Computed values

DFT-PBE run on α-cobalt, (0001) slab, 18.1 Å thick finished: magnetic moment = 1.65 μB/atom